{"formula": "amorphous InGaZnO4 (cooled at 270 K/ps)", "case": "Ga atom (bonded to 4 O; 3.13 Å from the defect) at interstitial H (charge -1; as H on metal; nearest metals In at 1.9 Å, In at 1.9 Å, Zn at 2.9 Å, Ga at 3.1 Å and Zn at 3.7 Å)", "xc": "r2SCAN", "remark": "such values missed their lab check; a learned potential made the glass; usually not the lowest form at this charge", "quadrupole coupling C_Q of ⁷¹Ga [MHz]": -21.3, "field-gradient asymmetry η": 0.80}